DFT (r2SCAN) predicts that Li$_{4}$Sr$_{3}$Ge$_{2}$N$_{6}$ (C2/m) has a bulk modulus of 92 GPa.
DFT (r2SCAN) gives Nb$_{4}$FeP (P4/mcc) a theoretical band gap of 0.00 eV.
DFT (r2SCAN) predicts that cubic spinel MgV$_{2}$O$_{4}$ has a tensile strain at the peak stress of 26 % and an ideal tensile strength along a cube axis of 32.9 GPa.
DFT (r2SCAN) predicts that CaRh$_{3}$B$_{2}$ (P6/mmm) has a shear modulus of 112 GPa and a Young's modulus of 284 GPa.